Simulation summary

Crystal	Space group	Case	Method	Result	experimental value
Na2AgZnF6	P21/c	-	r²SCAN	density 4.34 g cm⁻³; E_compound − E_competing phases 16 meV per atom; cohesive energy per atom 3.54 eV/atom	-
Sn2B2O3Te2	P3	-	r2SCAN+rVV10	density 4.68 g cm⁻³; E_compound − E_competing phases 92 meV per atom; cohesive energy per atom 5.15 eV/atom	-
NiCoF6	P-1	-	r2SCAN+U	density 4.25 g cm⁻³	-
TiBeB2	Cmcm	-	r²SCAN	density 3.93 g cm⁻³; E_compound − E_competing phases 49 meV per atom; cohesive energy per atom 6.00 eV/atom; Fermi-level density of states 0.08 per eV per atom	-
NaTiF3	Fddd	-	r2SCAN+U	density 3.00 g cm⁻³; E_compound − E_competing phases 91 meV per atom	-
Na3Li5Fe4O12	C2	-	r2SCAN+U	density 3.82 g cm⁻³; E_compound − E_competing phases 35 meV per atom	-
brookite TiO2	Pbca	-	r²SCAN	density 4.12 g cm⁻³; E_compound − E_competing phases -146 meV per atom; cohesive energy per atom 6.78 eV/atom	density 4.13 g/cm³ (brookite, specific gravity); TiO2 (phase not stated): cohesive energy 6.29 eV per atom
ScCrO2(OH)2	Cc	-	r²SCAN	density 3.92 g cm⁻³; E_compound − E_competing phases 29 meV per atom; cohesive energy per atom 5.29 eV/atom	-
Ca2AsBr	R-3m	-	PBE	density 3.38 g cm⁻³; E_compound − E_competing phases -39 meV per atom; cohesive energy per atom 3.60 eV/atom	-
Pb3Ni2O4(PO4)2	C2/m	-	r2SCAN+U	density 6.59 g cm⁻³; E_compound − E_competing phases 66 meV per atom; Fermi-level density of states 0.17 per eV per atom	-
SrPdF4	P42/mmc	-	r2SCAN+rVV10	density 4.42 g cm⁻³; E_compound − E_competing phases 99 meV per atom; cohesive energy per atom 4.42 eV/atom	SrPdF4 (KBrF4 type, I4/mcm): density 4.97 g/cm³ (pycnometry)
HfCo3	Pm-3m	-	r²SCAN	density 11.61 g cm⁻³; E_compound − E_competing phases 156 meV per atom; cohesive energy per atom 5.22 eV/atom; Fermi-level density of states 1.04 per eV per atom	-
RhSbSe	P213	-	r²SCAN	density 8.36 g cm⁻³; E_compound − E_competing phases -126 meV per atom; cohesive energy per atom 4.14 eV/atom	density 8.56 g/cm³ (pyrite type, 298 K, ordered, X-ray density)
RbMn2Cl6	I-4m2	-	r2SCAN+U	density 2.85 g cm⁻³; E_compound − E_competing phases 70 meV per atom; Fermi-level density of states 0.13 per eV per atom	-
Si3O5(OH)2	C2/c	-	r2SCAN+rVV10	density 2.38 g cm⁻³; E_compound − E_competing phases 23 meV per atom; cohesive energy per atom 5.79 eV/atom	Si3O5(OH)2 (silhydrite): density 2.116 g/cm³ (calculated from X-ray cell)
Ta6GeTe2	I4/mmm	-	PBE	density 12.52 g cm⁻³; cohesive energy per atom 6.58 eV/atom; Fermi-level density of states 0.69 per eV per atom	-
Gd2PdAu	Fm-3m	-	PBE	density 10.99 g cm⁻³; E_compound − E_competing phases 47 meV per atom; cohesive energy per atom 4.35 eV/atom; Fermi-level density of states 0.91 per eV per atom	-
CdAs2O6	P-31m	-	PBE	density 5.71 g cm⁻³; E_compound − E_competing phases -59 meV per atom; cohesive energy per atom 4.04 eV/atom	-
BaPt2Ga2	I4/mmm	non-spin-polarized	r²SCAN	density 10.20 g cm⁻³; cohesive energy per atom 4.64 eV/atom; Fermi-level density of states 0.48 per eV per atom	-
Eu2PtN2	I4/mmm	-	r²SCAN	density 10.69 g cm⁻³; E_compound − E_competing phases -82 meV per atom; cohesive energy per atom 5.00 eV/atom; Fermi-level density of states 0.75 per eV per atom	-
Ir2SiS3	P21	-	r2SCAN+rVV10	density 9.18 g cm⁻³; E_compound − E_competing phases 0 meV per atom; cohesive energy per atom 5.50 eV/atom	-
KAg3O2	R-3m	-	r²SCAN	density 5.30 g cm⁻³; E_compound − E_competing phases 67 meV per atom; cohesive energy per atom 2.98 eV/atom	-
Lu2Ni2In	P4/mbm	-	r²SCAN	density 10.42 g cm⁻³; E_compound − E_competing phases 28 meV per atom; cohesive energy per atom 4.60 eV/atom; Fermi-level density of states 0.53 per eV per atom	-
LiMn2O3	Cmc21	-	r²SCAN	density 3.96 g cm⁻³; cohesive energy per atom 4.71 eV/atom	-